First-principles data

* beta-Ga2O3 (C2/m), Bi on Ga's site, on the Ga site with 6 O neighbours at a mean 2.00 Å, net spin 0 μB at charge +2 and 1 μB at charge +1: HISS mass-weighted displacement ΔQ between the charge states (+2/+1) 2.13 amu^½ Å, largest displacement of an atom between the charge states (+2/+1) 0.16 Å
* wurtzite GaN (P63mc), Ca on Ga's site next to Mn on Ga's site, net spin 3 μB at charge 0 and 4 μB at charge -1: r2SCAN mass-weighted displacement ΔQ between the charge states (0/-1) 1.19 amu^½ Å, largest displacement of an atom between the charge states (0/-1) 0.13 Å